Task: estimate the r2SCAN+rVV10 on r2SCAN geometries result for cleavage through a sheet of S on Cu sites in the (100) plane of Cu in Fm-3m (3.92 S per nm² or 1 per 4 primitive cells of the plane, neutral cell, cut between atomic planes 1.79 Å apart) (remark: the same calculation in r2SCAN missed its lab check).
Answer: change in the relaxed work of separation per S atom (its segregation energy from the crystal to the new surface, negative if it embrittles) -1.49 eV and relative change in the relaxed work of separation (from the pure crystal's) -22.9 %